The (102) surface of Mg2HgZnS4 (I-42m) was studied in r²SCAN, where its surface energy equals 0.53 J/m².